Calculated properties

Rb3Mn2Se4 (space group C2/c) by DFT-HSE06 → calculated energy gap 0.00 eV
K3CoCl5 (space group I4/mcm) by DFT-HSE06 → calculated energy gap 4.54 eV
YInTe2 (space group Pmmn) by r2SCAN+rVV10 → calculated energy gap 0.10 eV
barium monosulfide (space group P63/mmc) by DFT-HSE06 → calculated energy gap 2.84 eV; vs lab value: BaS (Fm-3m): band gap 3.78 eV